Computed values

r2SCAN gives Mg3N2 (space group R-3c) an rms atomic displacement of magnesium per Cartesian direction at 298 K of 0.072 Å and an rms atomic displacement of nitrogen per Cartesian direction at 298 K of 0.069 Å. r²SCAN+U predicts that monoclinic Ca2 Hf1 O6 W1 (space group P2_1/c) has an rms atomic displacement of calcium per Cartesian direction at 298 K of 0.084 Å, an rms atomic displacement of hafnium per Cartesian direction at 298 K of 0.056 Å, an rms atomic displacement of tungsten per Cartesian direction at 298 K of 0.052 Å and an rms atomic displacement of oxygen per Cartesian direction at 298 K of 0.083 Å. r2SCAN gives Dy3WO6(BO3) (space group P63) an rms atomic displacement of dysprosium per Cartesian direction at 298 K of 0.066 Å, an rms atomic displacement of tungsten per Cartesian direction at 298 K of 0.057 Å, an rms atomic displacement of boron per Cartesian direction at 298 K of 0.071 Å and an rms atomic displacement of oxygen per Cartesian direction at 298 K of 0.082 Å. r2SCAN gives ZnIn2GeN4 (space group I-42m) an rms atomic displacement of zinc per Cartesian direction at 298 K of 0.077 Å, an rms atomic displacement of indium per Cartesian direction at 298 K of 0.067 Å, an rms atomic displacement of germanium per Cartesian direction at 298 K of 0.059 Å and an rms atomic displacement of nitrogen per Cartesian direction at 298 K of 0.070 Å. r2SCAN gives LaMnN2 (space group Pmmn) an rms atomic displacement of lanthanum per Cartesian direction at 298 K of 0.064 Å, an rms atomic displacement of manganese per Cartesian direction at 298 K of 0.064 Å and an rms atomic displacement of nitrogen per Cartesian direction at 298 K of 0.077 Å. r2SCAN predicts that tetragonal Ge2 Mg1 Sm2 (space group P4/mbm) has an rms atomic displacement of samarium per Cartesian direction at 298 K of 0.076 Å, an rms atomic displacement of magnesium per Cartesian direction at 298 K of 0.102 Å and an rms atomic displacement of germanium per Cartesian direction at 298 K of 0.080 Å. r²SCAN+U gives monoclinic Co1 Mg1 O12 P4 (space group C2/c) an rms atomic displacement of magnesium per Cartesian direction at 298 K of 0.080 Å, an rms atomic displacement of cobalt per Cartesian direction at 298 K of 0.076 Å, an rms atomic displacement of phosphorus per Cartesian direction at 298 K of 0.073 Å and an rms atomic displacement of oxygen per Cartesian direction at 298 K of 0.099 Å. r2SCAN gives cubic O7 Sm2 Sn2 (space group Fd-3m) an rms atomic displacement of samarium per Cartesian direction at 298 K of 0.072 Å, an rms atomic displacement of tin per Cartesian direction at 298 K of 0.052 Å and an rms atomic displacement of oxygen per Cartesian direction at 298 K of 0.074 Å. r2SCAN predicts that mullite-type PbAlO(BO3) has an rms atomic displacement of lead per Cartesian direction at 298 K of 0.081 Å, an rms atomic displacement of aluminum per Cartesian direction at 298 K of 0.070 Å, an rms atomic displacement of boron per Cartesian direction at 298 K of 0.072 Å and an rms atomic displacement of oxygen per Cartesian direction at 298 K of 0.080 Å. r2SCAN gives tetragonal Ni1 O1 S1 Sr1 (space group P4/nmm) an rms atomic displacement of strontium per Cartesian direction at 298 K of 0.109 Å, an rms atomic displacement of nickel per Cartesian direction at 298 K of 0.091 Å, an rms atomic displacement of oxygen per Cartesian direction at 298 K of 0.116 Å and an rms atomic displacement of sulfur per Cartesian direction at 298 K of 0.095 Å. r²SCAN+rVV10 gives triclinic Cr1 H10 N4 O8 S2 (space group P-1) an rms atomic displacement of chromium per Cartesian direction at 298 K of 0.109 Å, an rms atomic displacement of nitrogen per Cartesian direction at 298 K of 0.116 Å, an rms atomic displacement of hydrogen per Cartesian direction at 298 K of 0.178 Å, an rms atomic displacement of sulfur per Cartesian direction at 298 K of 0.103 Å and an rms atomic displacement of oxygen per Cartesian direction at 298 K of 0.130 Å. r2SCAN predicts that hexagonal As1 In1 O1 Sr1 (space group P6_3mc) has an rms atomic displacement of strontium per Cartesian direction at 298 K of 0.103 Å, an rms atomic displacement of indium per Cartesian direction at 298 K of 0.100 Å, an rms atomic displacement of arsenic per Cartesian direction at 298 K of 0.100 Å and an rms atomic displacement of oxygen per Cartesian direction at 298 K of 0.105 Å. r²SCAN+U predicts that rhombohedral Ni2 O6 Sr1 Te1 (space group R3) has an rms atomic displacement of strontium per Cartesian direction at 298 K of 0.085 Å, an rms atomic displacement of nickel per Cartesian direction at 298 K of 0.073 Å, an rms atomic displacement of tellurium per Cartesian direction at 298 K of 0.058 Å and an rms atomic displacement of oxygen per Cartesian direction at 298 K of 0.082 Å. r²SCAN+rVV10 predicts that cubic Na3 Sb1 Se3 (space group P2_13) has an rms atomic displacement of sodium per Cartesian direction at 298 K of 0.164 Å, an rms atomic displacement of antimony per Cartesian direction at 298 K of 0.124 Å and an rms atomic displacement of selenium per Cartesian direction at 298 K of 0.137 Å. r²SCAN+rVV10 gives Sr3Te2S (space group I4/mmm) an rms atomic displacement of strontium per Cartesian direction at 298 K of 0.111 Å, an rms atomic displacement of tellurium per Cartesian direction at 298 K of 0.098 Å and an rms atomic displacement of sulfur per Cartesian direction at 298 K of 0.117 Å. r²SCAN+rVV10 gives monoclinic As2 B1 Cs3 (space group C2/c) an rms atomic displacement of cesium per Cartesian direction at 298 K of 0.180 Å, an rms atomic displacement of boron per Cartesian direction at 298 K of 0.145 Å and an rms atomic displacement of arsenic per Cartesian direction at 298 K of 0.170 Å. r2SCAN predicts that trigonal O6 Sc2 Te1 (space group P321) has an rms atomic displacement of scandium per Cartesian direction at 298 K of 0.067 Å, an rms atomic displacement of tellurium per Cartesian direction at 298 K of 0.056 Å and an rms atomic displacement of oxygen per Cartesian direction at 298 K of 0.077 Å. r2SCAN gives monoclinic Al1 O12 Ru2 Sr6 (space group C2/m) an rms atomic displacement of strontium per Cartesian direction at 298 K of 0.077 Å, an rms atomic displacement of aluminum per Cartesian direction at 298 K of 0.063 Å, an rms atomic displacement of ruthenium per Cartesian direction at 298 K of 0.053 Å and an rms atomic displacement of oxygen per Cartesian direction at 298 K of 0.087 Å. r2SCAN predicts that O1 Zn1 has an rms atomic displacement of zinc per Cartesian direction at 298 K of 0.087 Å and an rms atomic displacement of oxygen per Cartesian direction at 298 K of 0.084 Å. r2SCAN gives IrO2 (space group P42/mnm) an rms atomic displacement of iridium per Cartesian direction at 298 K of 0.042 Å and an rms atomic displacement of oxygen per Cartesian direction at 298 K of 0.063 Å. r²SCAN+U predicts that CuCo2(PO4)2 (space group P-1) has an rms atomic displacement of copper per Cartesian direction at 298 K of 0.082 Å, an rms atomic displacement of cobalt per Cartesian direction at 298 K of 0.082 Å, an rms atomic displacement of phosphorus per Cartesian direction at 298 K of 0.069 Å and an rms atomic displacement of oxygen per Cartesian direction at 298 K of 0.089 Å. r2SCAN predicts that tetragonal Be1 Se1 (space group P4_2/mnm) has an rms atomic displacement of beryllium per Cartesian direction at 298 K of 0.097 Å and an rms atomic displacement of selenium per Cartesian direction at 298 K of 0.081 Å. r2SCAN predicts that cubic Co23 Zr6 (space group Fm-3m) has an rms atomic displacement of zirconium per Cartesian direction at 298 K of 0.071 Å and an rms atomic displacement of cobalt per Cartesian direction at 298 K of 0.067 Å. r2SCAN gives monoclinic La2 O6 S1 (space group C2/c) an rms atomic displacement of lanthanum per Cartesian direction at 298 K of 0.077 Å, an rms atomic displacement of sulfur per Cartesian direction at 298 K of 0.080 Å and an rms atomic displacement of oxygen per Cartesian direction at 298 K of 0.103 Å.